Simulation summary

At the DFT (r2SCAN) level, IrAsTe (P213, cubic) (remark: without LO-TO splitting) shows a highest phonon wavenumber at q = 0 (without LO–TO splitting) of 251 cm⁻¹.
At the DFT-PBEsol level, NaAgCdGeSe4 (I-4, tetragonal) (under uniaxial strain of +1% in the [100] direction, other dimensions fixed) (remark: without LO-TO splitting) shows a highest phonon wavenumber at q = 0 (without LO–TO splitting) of 267 cm⁻¹.
According to rev-vdW-DF2, ZrRh2Li (P4/mmm) (remark: without LO-TO splitting) has a highest phonon wavenumber at q = 0 (without LO–TO splitting) of 446 cm⁻¹.
According to DFT (r2SCAN), the calcium nickel silicide CaNiSi (P4/nmm, tetragonal) (remark: without LO-TO splitting) has a highest phonon wavenumber at q = 0 (without LO–TO splitting) of 329 cm⁻¹.